First-principles data

1. Ti3AlC2 MAX phase: r2SCAN product λ⟨ω²⟩ of EPC constant and mean square phonon frequency in r2SCAN, with any SOC correction 410 meV², logarithmic average phonon frequency ω_log 37.2 meV
2. SrMo5O8 [P2_1/c]: G₀W₀@r2SCAN, before the exciton one-shot GW bandgap before subtracting the exciton binding energy 0.60 eV
3. CaZn5 [P6/mmm]: r2SCAN minimum over directions of the r2SCAN phonon-limited resistivity ρ at 300 K 9.42 μΩ-cm
4. ordered Hg0.5Cd0.25Zn0.25S [I-4], temperature: 600, bands: hse06, carriers: electrons, doping: 19: r2SCAN's bands fitted to HSE06's (with spin-orbit coupling) band gap used in the calculation (HSE06 with spin-orbit coupling) 1.46 eV